- trigonal WMo2S5Te (P3m1): GFN1-xTB (tight binding) (remark: doubtful: it relaxed to a cell whose proportions differ from the given one's by over 8%) volume 17 Å³ per atom